Crystal & System & Theory & Remark & Mean initial-state In 1s BE shift of the 17 atoms with 5 O nearest neighbors (vs. the overall In mean) [eV] & Mean initial-state In 1s BE shift of the 5 atoms with 6 O nearest neighbors (vs. the overall In mean) [eV] \\
\hline
amorphous InGaZnO4 of low density (4.75 g/cm³) & 24 In atoms, defect-free, quenched sample 7 & r²SCAN & not checked against measurements; a learned potential made the glass & -0.04 & -0.01 \\